SrCa3Sn2O8 [Pm]
functional: HSE06
ΔEf: -2.5 eV atom⁻¹

ReCu4In [F-43m]
functional: PBEsol
crystallographic density Dx: 11.72 g cm⁻³
average nearest-neighbor distance: 2.536 Å
a-axis length: 6.802 Å
average of the 16 shortest interatomic distances from the Re site: 2.850 Å

Cu2Al3 [P-3m1]
functional: r2SCAN
ΔEf: -0.2 eV atom⁻¹

Ir4BiSb3P4 [P1]
functional: PBEsol
remark: doubtful
ε(0): 30

AlB2-type ZrB2 [P6/mmm]
functional: r2SCAN
remark: without LO-TO splitting
highest phonon wavenumber at q = 0 (without LO–TO splitting): 774 cm-1

CsK3AuCl3 [Pm-3m], +1.5% isotropic strain within the (111) plane
functional: PET-OMat-S (machine-learned potential)
volume: 39 Å^3/atom

Mg3CdZn2Se6 [P3m1]
functional: PBEsol
lowest q = 0 optical phonon frequency ν_opt (minus sign if imaginary): 26.54 cm-1

LaAlGa2O6 [R-3]
functional: SevenNet-0 (machine-learned potential)
compression modulus: 140 GPa